Simulation summary

According to PBEsol+DMFT, Ta$_4$NiCo (No. 97) (ε_[001] = +1%, uniaxial) has a largest screened d-shell local moment in the paramagnetic phase of 0.072 μB, a largest instantaneous d-electron local moment of 1.443 μB and a quasi-particle mass in units of the bare band mass of 1.056. According to PBEsol+DMFT, Ta$_2$MoGa (No. 123) has a largest screened d-shell local moment in the paramagnetic phase of 0.096 μB, a largest instantaneous d-electron local moment of 1.660 μB and a quasi-particle mass in units of the bare band mass of 1.014. At the PBEsol+DMFT level, Ti2MoNi (P4/mmm) shows a largest screened d-shell local moment in the paramagnetic phase of 0.108 μB, a largest instantaneous d-electron local moment of 1.738 μB and a quasi-particle mass in units of the bare band mass of 1.181. At the PBEsol+DMFT level, HfRhCuZn (No. 119) shows a largest screened d-shell local moment in the paramagnetic phase of 0.032 μB, a largest instantaneous d-electron local moment of 1.161 μB and a quasi-particle mass in units of the bare band mass of 1.025. According to PBEsol+DMFT, Cs2BaMnBr6 (P-3m1) has a largest screened d-shell local moment in the paramagnetic phase of 4.878 μB and a largest instantaneous d-electron local moment of 4.890 μB. According to PBEsol+DMFT, W$_2$TiSiC$_4$ (No. 156) ((0001)-plane biaxial strain: +2%, cell clamped out of plane) has a largest screened d-shell local moment in the paramagnetic phase of 0.060 μB, a largest instantaneous d-electron local moment of 1.474 μB and a quasi-particle mass in units of the bare band mass of 1.021. At the PBEsol+DMFT level, RbCrF$_6$ (No. 148) ((0001) biaxial strain, ε = -1.2%) shows a largest screened d-shell local moment in the paramagnetic phase of 0.994 μB and a largest instantaneous d-electron local moment of 1.661 μB. At the PBEsol+DMFT level, TiIr (No. 65) ((001) biaxial strain, ε = -0.75%) shows a largest screened d-shell local moment in the paramagnetic phase of 0.091 μB, a largest instantaneous d-electron local moment of 1.568 μB and a quasi-particle mass in units of the bare band mass of 1.113. At the PBEsol+DMFT level, PdC2 (Pa-3) shows a largest screened d-shell local moment in the paramagnetic phase of 0.000 μB, a largest instantaneous d-electron local moment of 0.949 μB and a quasi-particle mass in units of the bare band mass of 1.015. According to PBEsol+DMFT, NbAl (No. 63) has a largest screened d-shell local moment in the paramagnetic phase of 0.056 μB, a largest instantaneous d-electron local moment of 1.747 μB and a quasi-particle mass in units of the bare band mass of 1.113. At the PBEsol+DMFT level, Pt$_3$Pd (No. 139) shows a largest screened d-shell local moment in the paramagnetic phase of 0.081 μB, a largest instantaneous d-electron local moment of 0.788 μB and a quasi-particle mass in units of the bare band mass of 1.028. According to PBEsol+DMFT, Rb$_3$RhH$_6$ (No. 225) (ε_[110] = -0.8%, uniaxial) has a largest screened d-shell local moment in the paramagnetic phase of 0.000 μB and a largest instantaneous d-electron local moment of 1.055 μB. At the PBEsol+DMFT level, Fe$_7$Al$_2$ (No. 164) shows a largest screened d-shell local moment in the paramagnetic phase of 2.215 μB and a largest instantaneous d-electron local moment of 2.537 μB. According to PBEsol+DMFT, Fe$_3$MnB$_2$ (No. 42) has a largest screened d-shell local moment in the paramagnetic phase of 1.513 μB, a largest instantaneous d-electron local moment of 2.431 μB and a quasi-particle mass in units of the bare band mass of 2.557. At the PBEsol+DMFT level, Ta$_2$Ti$_3$CN$_4$ (No. 156) shows a largest screened d-shell local moment in the paramagnetic phase of 0.225 μB, a largest instantaneous d-electron local moment of 1.479 μB and a quasi-particle mass in units of the bare band mass of 1.223. According to PBEsol+DMFT, Mn2C (I4/mcm) (on the lattice of Mn2B) has a largest screened d-shell local moment in the paramagnetic phase of 0.702 μB, a largest instantaneous d-electron local moment of 2.085 μB and a quasi-particle mass in units of the bare band mass of 1.838. According to PBEsol+DMFT, MnSn (P6/mmm) has a largest screened d-shell local moment in the paramagnetic phase of 2.548 μB and a largest instantaneous d-electron local moment of 2.982 μB. According to PBEsol+DMFT, CrNbWN$_3$ (No. 156) (remark: not the ground state) has a largest screened d-shell local moment in the paramagnetic phase of 1.450 μB, a largest instantaneous d-electron local moment of 2.364 μB and a quasi-particle mass in units of the bare band mass of 2.290. According to PBEsol+DMFT, Ti$_2$CAs (No. 166) has a largest screened d-shell local moment in the paramagnetic phase of 0.114 μB, a largest instantaneous d-electron local moment of 1.550 μB and a quasi-particle mass in units of the bare band mass of 1.112. According to PBEsol+DMFT, LaCoC$_2$ (No. 38) has a largest screened d-shell local moment in the paramagnetic phase of 0.137 μB, a largest instantaneous d-electron local moment of 1.444 μB and a quasi-particle mass in units of the bare band mass of 1.264. According to PBEsol+DMFT, HfPtNiCu (No. 47) has a largest screened d-shell local moment in the paramagnetic phase of 0.068 μB, a largest instantaneous d-electron local moment of 1.024 μB and a quasi-particle mass in units of the bare band mass of 1.083. According to PBEsol+DMFT, TaV3CN3 (P4mm) has a largest screened d-shell local moment in the paramagnetic phase of 1.435 μB, a largest instantaneous d-electron local moment of 2.189 μB and a quasi-particle mass in units of the bare band mass of 2.247. At the PBEsol+DMFT level, Ba2ScRuO6 (Fm-3m) (remark: not the ground state) shows a largest screened d-shell local moment in the paramagnetic phase of 2.308 μB and a largest instantaneous d-electron local moment of 2.633 μB. According to PBEsol+DMFT, Nb$_3$In (No. 223) has a largest screened d-shell local moment in the paramagnetic phase of 0.203 μB, a largest instantaneous d-electron local moment of 1.756 μB and a quasi-particle mass in units of the bare band mass of 1.154.